Computed values

With r2SCAN+rVV10//rev-vdW-DF2, we obtain for H2 dissociation (H2* → 2 H*) on Ir(111) with 7.8 preadsorbed CH per nm² (1.03 nm² cell) (remark: the same calculation in rev-vdW-DF2 missed its lab check on clean surfaces' barriers; a stray imaginary mode, so a lower structure may lie near; the saddle is mainly another motion than the bond's breaking; the clean surface's value is doubtful) a transition-state destabilization relative to the clean surface, both energies referenced to the gas (positive = less stable) of 0.13 eV.
Calculations on the [1-100] symmetric tilt grain boundary with boundary plane (22-45) in hcp Zr with DFT (r2SCAN) (remark: this method missed its lab check; may depend on the cell's size) yield an excess energy of the grain boundary per unit area of 0.6 J/m^2 and a V_xs/A of 0.01 Å.
With RPBE, we obtain for BH3 adsorbed on bare NiAl(110) (coverage 1.08 per nm², intact) a shortest interfacial B-Ni bond, adsorbate B to substrate Ni of 2.17 Å.
With r2SCAN with HSE06 band edges, we obtain for Mn on Ta's site in B-Ta2O5 (C2/c) (in the growth that favours it most, with chemical potentials relative to the elements of -4 eV for Mn and -8.07 eV for Ta) (remark: not checked against measurements) a formation energy (E_F = E_g/2) of 1.20 eV.
Calculations on RbC8 (Fddd) (r2SCAN structure, axes a < b < c) with r2SCAN with spin–orbit coupling yield a ρλ along the a axis at constant λ of 15.3 ×10⁻¹⁶ Ω m², a ρλ along the b axis at constant λ of 15.3 ×10⁻¹⁶ Ω m², a (ρ₀λ)_c, constant mean free path of 181 ×10⁻¹⁶ Ω m² and a ρλ (constant λ, from direction-averaged σ) of 22.0 ×10⁻¹⁶ Ω m².
With LC-ωPBE-D3(BJ)/SMD//B3LYP-D4, we obtain for the Si-N cleavage reaction in silicon nitride wet etching by aqueous HF2⁻ (model cluster Si(NH2)2(OH)-NHSiH3) (3 further explicit waters, etchant at 1 mol/L, associative path) (remark: this method missed its lab check) a Gibbs free energy of association of the separated reactants into the reactant complex at 25 °C of 15.8 kJ mol⁻¹, a ΔG_TS1 relative to the sum of the isolated reactants (Si–F bond making, T = 25 °C) of 39.9 kJ mol⁻¹, a relative Gibbs energy of intermediate 1 (adduct, 25 °C, separated reactants = 0) of -30.6 kJ mol⁻¹, a Gibbs free energy of the second intermediate (adduct) relative to the separated reactants at 25 °C of 48.9 kJ mol⁻¹, a ΔG(INT3, adduct) vs. separated reactants at 25 °C of 12.9 kJ mol⁻¹ and a G_rel of the product complex (25 °C, reference: infinitely separated reactants) of -40.2 kJ mol⁻¹.
Calculations on the reaction Cu(hfac)2* → Cu(CF3C(O)CC(CF3)O)(hfac)* + H* on Cu(111) (hfac: hexafluoroacetylacetonate) with rev-vdW-DF2 (remark: this method missed its lab check; the barrier may be too low, as DFT didn't follow the whole path) yield an E_a from the adsorbed reactant of 1.22 eV and a TS energy vs. gas-phase reactant of -0.44 eV.
With DD-RSH-CAM, we obtain for interstitial Zn in In4AsP3 (P-43m) (an ordered alloy) a minimum Zn–P interatomic distance in charge state +2 of 2.50 Å.
With DFT-PBEsol, we obtain for the copper vacancy on the (001)-oriented surface of C2/m-structured CuAl with both Al and Cu in the terminating layer (ideal cut, lowest-energy termination, cell with β = 125°) (remark: not checked against measurements) an E_f,eff (300 °C, stoichiometric bulk reference) of 0.16 eV.
With ωB97M-V without VV10//ωB97X-D3(BJ), we obtain for gaseous CrO2Cl2 (name: dichlorodioxochromium) (remark: not checked against measurements) an α_iso (static, electronic) of 10.2 Å^3.
With r2SCAN-D4//ωB97X-D3(BJ), we obtain for the gas-phase dissociative electron attachment e⁻ + Si(SiH3)Cl2 → Si(SiH3)Cl + Cl⁻ (remark: not checked against measurements) a thermodynamic threshold energy at 0 K of 0.30 eV.
With RPBE on r2SCAN+rVV10 geometries, we obtain for Cr single atom + V_S(top) + V_S(bottom), same column, in free-standing 1H-WS2 monolayer (remark: the same calculation in r2SCAN+rVV10 missed its lab check) an E_b at the lowest-energy site, relative to the free atom (positive = bound) of 1.84 eV, a penetration transition-state energy vs. free atom of 1.57 eV, a relative energy of the deepest site (zero: adatom on pristine sheet) of -1.29 eV and a transition-state energy of through-layer migration, adatom on the pristine layer as reference of 2.11 eV.